Simulation summary

Formula & Case & Theory & Minimum Ta–Ge interatomic distance in charge state 0 [Å] & off-center distance of the Ta dopant, charge state 0 [Å] \\
\hline
Ge & substitutional Ta & r2SCAN meta-GGA & 2.52 & 0.14 \\